Calculations on RhSi(100) with a Ta(100) overlayer, lattice match 2 with r2SCAN+rVV10 yield a W<sub>sep</sub> of 4.31 J m⁻², a shortest film–substrate distance of 2.49 Å and a work function of Ta minus that of RhSi of -0.698 eV.
Calculations on ZnGa<sub>2</sub>S<sub>4</sub>(100) with a HfO<sub>2</sub>(010) (Pbca) overlayer with r2SCAN+rVV10 yield a W<sub>sep</sub> of 1.06 J m⁻², a shortest film–substrate distance of 1.99 Å and an interface dipole of -1.57 eV.